First-principles data

ordered K0.5Na0.5ScO2 (R-3m) by DFT (PBEsol) => magnetic moment per atom 0.0 μB/atom